| Formula | Case | Method | Remark | Result |
|---|---|---|---|---|
| otherwise H-terminated 4H-SiC(0001) with bilayer steps | reaction C3H8(g) → CH(CH3)2* + H* (dissociative adsorption; CH(CH3)2 goes to the Si atom and H to the C atom) at an atom of a step's edge and a top atom bonded to it (bare C and bare Si), surface cell area 2.62 nm² | r²SCAN+rVV10 | - | d(C–Si) at the TS (bond formed) 2.24 Å; d(H–C) at the TS (bond formed) 1.64 Å; d(C–H) at the TS (bond cleaved) 1.32 Å; lower bound on the imaginary frequency of the transition state 1132 cm⁻¹ |
| F-covered amorphous SiO₂ (4.1 F atoms/nm²) | ligand transfer F* + Al(CH3)3 → CH3* + AlF(CH3)2, which hands CH3 to a top Si atom (originally bonded to 3 O and 1 F), surface unit cell of 1.45 nm² | r²SCAN+rVV10 | one patch of a glass that a learned potential made | C-Si separation at the saddle point (bond formed in the reaction) 2.16 Å; Al-F separation at the saddle point (bond formed in the reaction) 1.84 Å; r(Al-C) at the TS, bond broken 2.13 Å; r(F-Si) at the TS, bond broken 1.73 Å; lower bound on the imaginary frequency of the transition state 56 cm⁻¹ |
| H-covered Si(001)-(2×1) with rebonded SB step edges, apart from the reacting sites | reaction C2H2(g) → C2H2* (addition to dangling bonds; one C atom bonds to each site) at the two atoms of the upper terrace's last dimer (bare Si and bare Si), surface cell area 4.73 nm² | r²SCAN+rVV10 | - | TS bond distance C-Si, shorter of the two bonds formed in the reaction 1.89 Å; distance between C and Si at the transition state, the longer of two bonds the reaction forms 2.94 Å; lower bound on the imaginary frequency of the transition state 431 cm⁻¹ |